Task: estimate the r2SCAN+rVV10 result for NaSnBi3 (No. 160).
Answer: B0 28 GPa

Task: estimate the r2SCAN+rVV10 result for AgAuGa2Te4 (Pc).
Answer: B0 52 GPa

Q: What does DFT-r2SCAN give for Y3InTe6 (No. 36)?
A: The B0 is 42 GPa.

Q: What does DFT-r2SCAN give for CaLa(O2)2F (No. 8)?
A: The B0 is 82 GPa.

Q: What does r2SCAN+rVV10 give for In4TeSe2 (Pnnm)?
A: The B0 is 32 GPa.

Task: estimate the DFT-r2SCAN result for NbP2 (No. 12).
Answer: B0 160 GPa

Q: What does r2SCAN+rVV10 give for BaGa2Si2As2 (No. 166)?
A: The B0 is 67 GPa.

Q: What does DFT-r2SCAN give for Ra4Re6O19 (No. 197)?
A: The B0 is 137 GPa.

Q: What does r2SCAN+rVV10 give for Li3Ti4Ni4In3Sn (R3m)?
A: The B0 is 122 GPa.

Q: What does DFT-r2SCAN give for InSn3 (P-4m2)?
A: The B0 is 38 GPa.

Q: What does DFT-r2SCAN give for Pt7I8Br6 (Cmce)?
A: The B0 is 8 GPa.

Task: estimate the r2SCAN+rVV10 result for Cs3TaTe2S2 (No. 62).
Answer: B0 15 GPa

Task: estimate the DFT-r2SCAN result for Ca2Pt6B (No. 225).
Answer: B0 171 GPa

Task: estimate the DFT-r2SCAN result for YTe2 (No. 129).
Answer: B0 62 GPa

Task: estimate the DFT-r2SCAN result for CaTi2SnO6 (No. 11).
Answer: B0 170 GPa

Q: What does r2SCAN+rVV10 give for RbTlS2 (R-3m)?
A: The B0 is 45 GPa.